First-principles data

r²SCAN+rVV10 gives a surface Ni atom (bonded to 6 Al and 4 Ni, and to In of the adsorbate; 0.2 Å below the adsorbate-free surface's top heavy atom; one of 2 alike) beside reacted InMe3 (split into C2H6In (on Al and Ni) and CH3 (on Al and Ni)) on bare NiAl(110) (coverage 1.08 per nm²) (remark: other products may be lower) a shortest Ni–Al bond of 2.39 Å, a distance from Ni to its farthest bonded Al neighbor of 2.51 Å, a shortest Ni–Ni bond of 2.78 Å, a largest bonded Ni–Ni distance of 2.91 Å and a Ni(surface)-In(adsorbate) bond distance of 2.71 Å.